We ran r²SCAN on SrB2S4 [R-3] and found that its electron effective mass m* is 1.35 m_0.
When orthorhombic tridymite (SiO2) [C222_1] ([001], [100] shear strain component = +5.4%) is calculated with GGA-PBEsol (remark: doubtful), the hole conductivity effective mass (directional harmonic mean) is 2.345 m_0.
When calcium iron lead carbide (Ca2Fe2Pb2C) [C2/m] (biaxial ε_∥ = -3%, (001) plane) is calculated with r²SCAN, the lattice constant a is 11.03 angstrom, the b lattice parameter is 4.095 angstrom, the unit-cell parameter c is 7.461 angstrom, the mass density is 7.431 g/cm³, the average nearest-neighbor distance is 2.248 angstrom and the shortest C nearest-neighbour distance is 1.744 angstrom.
We ran DFT-LDA on ordered Mn2FeGe0.5Si0.5 [P-4m2] (biaxial ε_∥ = -3.6%, (001) plane) and found that its net magnetic moment μ is 0.54 Bohr magnetons per atom.
We ran PET-OMAD-S (machine-learned potential) on Mn5CoNi [R3m] (+1% biaxial strain in the (0001) plane) and found that its strain energy per atom is 3.523 meV per atom and its average in-plane stress (σ_xx + σ_yy)/2 (tensile > 0) is 5.378 GPa.
When C6H11NSe5 [P1] is calculated with rVV10 (remark: without LO-TO splitting), the highest phonon wavenumber at q = 0 (without LO–TO splitting) is 3043 1/cm.
We ran HISS on strontium iridium oxide (Sr6IrO) [P-31m] ([0001] axis strained uniaxially by +0.8%) and found that its calculated E_g is 0.00 eV.
When chromium silicide (CrSi) [P2_13] is calculated with DFT-LDA (remark: doubtful: it includes the strain energy of another functional's geometry), the formation energy per atom is -0.35 eV/atom. Experiment gives CrSi (P213) a formation enthalpy of -15 kcal/mol (298 K).